Within GAM, Rh₂In₂Sn in #164 is found to have a ΔH_f of -0.41 eV per atom.

Ba₂CaAu in #38 was studied in HSE06, where its cell volume per atom equals 46.0 Å³ per atom.

Within optB88-vdW, Fr₂ZnF₅ in #123 is found to have a calculated energy band gap of 0.00 eV.

ZnLa₂N₂ in #139 (constrained to the MgLa₂N₂ lattice) was studied in r2SCAN, where its average nearest-neighbor distance equals 2.342 angstrom and its mean distance d_avg of the 2 nearest atoms from the Zn site equals 2.168 angstrom.

Within r2SCAN, ScNaS₂ in #166 is found to have a cell volume per atom of 20.1 Å³ per atom.

CaAg₃Ga in #107 was studied in PBEsol, where its bulk modulus B equals 71 GPa.

Within EAM (force field), Ti₄WCo₃ in #123 is found to have a bulk modulus B of 146 GPa.

Sr₂AsCl in #166 was studied in r2SCAN, where its frequency of the lowest Γ-point optical mode (negative values denote imaginary frequencies) equals 85.85 cm-1, its average ε_∞ equals 5.025 and its n_∞ (orientational average) equals 2.242.

Within PBEsol, Ta₂Si in #140 (under biaxial strain of -1.5% in the (001) plane) (remark: doubtful) is found to have an energy difference ΔE with respect to the unstrained lattice of 8.028 meV/atom.

Ca3MgCu2 in P4/mmm was studied in BEEF-vdW, where its DOS within ~0.4 eV of E_F equals 0.751 states/eV per atom.

Within HSE06, BaZnSi₃ in #119 (constrained to the BaZnAl₃ lattice) is found to have a calculated energy band gap of 0.00 eV.

YK₂BiSeS₃ in #6 was studied in r2SCAN (remark: doubtful), where its hole conductivity effective mass (directional harmonic mean) equals 0.657 m_e.